Simulation summary

## orthorhombic ordered PbS$_{0.25}$Se$_{0.5}$Te$_{0.25}$ (Pmm2, No. 25)
PBEsol results
remark: doubtful: the gap is so narrow that the bands may be crossed or inverted
theoretical band gap: 0.03 eV

## orthorhombic AgCo (Cmmm, No. 65)
PET-OMat-S (machine-learned potential) results
lowest Γ-point phonon frequency excluding acoustic modes (imaginary reported as negative): -58.86 cm^-1

## monoclinic ordered Ta$_{0.5}$Nb$_{0.5}$BiO$_5$ (Pm, No. 6)
PET-MAD-S 1.6 (machine-learned potential) results
V/N: 15.0 Å³/atom

## trigonal ordered In$_{0.875}$Ga$_{0.125}$Te$_{0.125}$Se$_{0.875}$ (P3m1, No. 156)
PET-MAD-S 1.6+D3(BJ) (machine-learned potential) results
incompressibility: 29 GPa